Task: estimate the hybrid DFT (HSE06) result for the (120) twin boundary in m-HfO2 (remark: not checked against measurements; a lower structure may exist).
Answer: grain boundary formation energy 1.538 J m-2

Q: What does rev-vdW-DF2 give for Co(acac)2 adsorbed on Si-terminated CoSi2(111) precovered with 4.0 Si per nm² (1.49 nm² cell, acac: acetylacetonate) (remark: this method missed its lab check on clean surfaces)?
A: The binding energy to the surface (negative if bound) is -2.09 eV.

Task: estimate the transition-state theory on optB88-vdW//r2SCAN+rVV10 result for tetrakis(dimethylamido)titanium adsorbed on a full inhibitor layer of butanethiol (bound by BuSH + OH* → C4H9S* + H2O; 2.7 per nm²), less one molecule per cell, on a-TiO2 (4.1 OH/nm²) (slab cell with a surface area of 1.46 nm²) (remark: not checked against measurements; one patch of a glass that a learned potential made; with estimated vibrations).
Answer: Arrhenius E_des for intact molecular desorption at 250 °C 1.65 eV, log10 of the molecular desorption rate constant in s⁻¹ at 150 °C 1.0, log10 of the molecular desorption rate constant in s⁻¹ at 250 °C 4.7 and log10 of the molecular desorption rate constant in s⁻¹ at 350 °C 7.3

Task: estimate the scalar-relativistic MP2 result for an isolated pair of neutral Ag and Te atoms (lowest electronic state found, relative to the separate atoms) (remark: not checked against measurements).
Answer: interatomic potential at 0.9 Å 434.5 eV, interatomic potential at 1 Å 278.3 eV, interatomic potential at 1.1 Å 177.1 eV, interatomic potential at 1.2 Å 112.4 eV, interatomic potential at 1.3 Å 71.48 eV and interatomic potential at 1.4 Å 45.10 eV